DFT results

Ru (P6₃/mmc, no. 194), stretched equally in all directions within (112̄0), thickness unconstrained / RPBE / average biaxial true stress at 0.8% equibiaxial strain: 4.89 GPa / average biaxial true stress at 2% equibiaxial strain: 11.7 GPa / average biaxial true stress at 4% equibiaxial strain: 21.3 GPa / average biaxial true stress at 6% equibiaxial strain: 28.9 GPa
Ga1 Sb1 (F4̄3m, no. 216), stretched equally in all directions within (111), thickness unconstrained / RPBE / average biaxial true stress at 0.8% equibiaxial strain: 0.73 GPa / average biaxial true stress at 2% equibiaxial strain: 1.74 GPa / average biaxial true stress at 4% equibiaxial strain: 3.18 GPa / average biaxial true stress at 6% equibiaxial strain: 4.31 GPa / average biaxial true stress at 8% equibiaxial strain: 5.18 GPa / average biaxial true stress at 10% equibiaxial strain: 5.85 GPa
Cd1 Te1 (F4̄3m, no. 216), stretched equally in all directions within (111), thickness unconstrained / DFT (PBEsol) / average biaxial true stress at 0.8% equibiaxial strain: 0.57 GPa / average biaxial true stress at 2% equibiaxial strain: 1.39 GPa / average biaxial true stress at 4% equibiaxial strain: 2.64 GPa / average biaxial true stress at 6% equibiaxial strain: 3.74 GPa / average biaxial true stress at 8% equibiaxial strain: 4.66 GPa / average biaxial true stress at 10% equibiaxial strain: 5.39 GPa
Al3 Nb1 (I4/mmm, no. 139), D0₂₂ structure, equibiaxial tension in (100), normal direction relaxed / r2SCAN meta-GGA (remark: past the first instability in r2SCAN) / average biaxial true stress at 10% equibiaxial strain: 17.3 GPa / average biaxial true stress at 11% equibiaxial strain: 17.8 GPa / average biaxial true stress at 12% equibiaxial strain: 17.5 GPa / average biaxial true stress at 14% equibiaxial strain: 5.95 GPa
Al3Sc (Pm-3m), L12 structure, in biaxial tension in (110), equal strains in the plane, free along its normal / r2SCAN meta-GGA / average biaxial true stress at 12% equibiaxial strain: 14.5 GPa
N1 Nb1 (Fm3̄m, no. 225), stretched equally in all directions within (100), thickness unconstrained / DFT (PBEsol) (remark: in r2SCAN the structure is unstable, or nearly so, even before it's strained) / average biaxial true stress at 12% equibiaxial strain: 40.9 GPa / average biaxial true stress at 14% equibiaxial strain: 41.5 GPa / average biaxial true stress at 16% equibiaxial strain: 40.9 GPa / average biaxial true stress at 18% equibiaxial strain: 39.8 GPa